Hf-Fe-Al compound Hf3FeAl12 (#123)
functional: r2SCAN meta-GGA
C11: 205 GPa
C12: 66.2 GPa
C13: 70.7 GPa
C33: 186 GPa
C44: 88.4 GPa
C66: 76.7 GPa

Sc-Pd-Zn-Ga compound ScPd2ZnGa2 (#164)
functional: r2SCAN meta-GGA
C11: 202 GPa
C12: 122 GPa
C13: 82.9 GPa
C33: 110 GPa
C44: 16.9 GPa
C14: 24.3 GPa

BeB2C2 (#59)
functional: r2SCAN meta-GGA
C11: 772 GPa
C12: -0.1 GPa
C13: 131 GPa
C22: 279 GPa
C23: 0.0 GPa
C33: 775 GPa

La-Y-Au-Zn compound LaYAuZn (#216)
functional: r2SCAN meta-GGA
C11: 101 GPa
C12: 53.5 GPa
C44: 26.5 GPa

lanthanum rhodium fluoride LaRhF6 (#225)
functional: r2SCAN meta-GGA
C11: 210 GPa
C12: 20.3 GPa
C44: 8.9 GPa

Pd-Pt-Bi compound PdPt2Bi4 (#12)
functional: r²SCAN+rVV10
C46: 9.0 GPa

Ba4OBr6 (#186)
functional: r²SCAN+rVV10
C11: 52.6 GPa
C12: 25.2 GPa
C13: 22.3 GPa
C33: 39.6 GPa
C44: 11.9 GPa

titanium(III) sulfide (#12)
functional: r2SCAN meta-GGA
C11: 177 GPa
C12: 37.6 GPa
C13: 48.9 GPa
C22: 170 GPa
C23: 48.4 GPa
C33: 151 GPa

ordered Cd0.2Zn0.8Se (#160)
functional: r2SCAN meta-GGA
C11: 100 GPa
C12: 42.7 GPa
C13: 38.0 GPa
C33: 115 GPa
C44: 21.6 GPa
C14: -9.0 GPa

La-Ru-Zn compound La8RuZn2 (#12)
functional: r2SCAN meta-GGA
C46: 2.7 GPa

La2Ni2Ge2C (#12)
functional: r2SCAN meta-GGA
C44: 37.1 GPa
C55: 35.5 GPa
C66: 54.4 GPa
C15: -27.4 GPa
C25: -0.2 GPa
C35: -10.8 GPa

calcium palladium gallium silicide Ca2Pd3GaSi4 (#115)
functional: r2SCAN meta-GGA
C11: 160 GPa
C12: 60.7 GPa
C13: 92.0 GPa
C33: 165 GPa
C44: 39.4 GPa
C66: 29.0 GPa

lanthanum silver selenide LaAg5Se4 (#71)
functional: r2SCAN meta-GGA
remark: elastically unstable
C44: 6.6 GPa
C55: 10.8 GPa
C66: -5.3 GPa

Mg4Au2Ga5 (P2/m)
functional: r2SCAN meta-GGA
C46: 0.4 GPa

rhodium zinc boride Rh6Zn2B (#225)
functional: r2SCAN meta-GGA
C11: 302 GPa
C12: 184 GPa
C44: 88.9 GPa

SrRu2As2 (I4/mmm)
functional: r2SCAN meta-GGA
C11: 194 GPa
C12: 79.4 GPa
C13: 57.9 GPa
C33: 77.0 GPa
C44: 29.8 GPa
C66: 91.6 GPa

potassium strontium vanadium oxide K2SrV4O12 (#125)
functional: r2SCAN meta-GGA
C11: 79.0 GPa
C12: 30.1 GPa
C13: 27.7 GPa
C33: 64.3 GPa
C44: 25.9 GPa
C66: 24.9 GPa

Y2Ni4ZnSi3 (P-4m2)
functional: r2SCAN meta-GGA
C11: 238 GPa
C12: 56.8 GPa
C13: 124 GPa
C33: 198 GPa
C44: 74.9 GPa
C66: 43.3 GPa

potassium dysprosium copper sulfide K2Dy4Cu4S9 (#12)
functional: r2SCAN meta-GGA
C11: 99.6 GPa
C12: 42.0 GPa
C13: 36.6 GPa
C22: 133 GPa
C23: 23.8 GPa
C33: 115 GPa

sodium samarium selenide NaSmSe2 (#166)
functional: r²SCAN+rVV10
C11: 95.2 GPa
C12: 25.0 GPa
C13: 23.3 GPa
C33: 58.8 GPa
C44: 25.4 GPa
C14: 5.9 GPa

yttrium platinum carbide Y6Pt2C (#14)
functional: r2SCAN meta-GGA
C44: 35.0 GPa
C55: 21.9 GPa
C66: 29.9 GPa
C15: -4.0 GPa
C25: -2.2 GPa
C35: -5.7 GPa

manganese tin fluoride Mn2SnF6 (#162)
functional: r²SCAN+U
C11: 109 GPa
C12: 67.7 GPa
C13: 56.9 GPa
C33: 61.4 GPa
C44: 28.2 GPa
C15: -7.8 GPa

ScPSe3S (#2)
functional: r²SCAN+rVV10
C44: 7.2 GPa
C55: 9.2 GPa
C66: 22.6 GPa
C14: 2.1 GPa
C15: -5.5 GPa
C16: -15.4 GPa

Co2Ni4Pd3 (C2/m)
functional: r2SCAN meta-GGA
C44: 124 GPa
C55: 101 GPa
C66: 114 GPa
C15: -13.4 GPa
C25: 1.3 GPa
C35: -1.6 GPa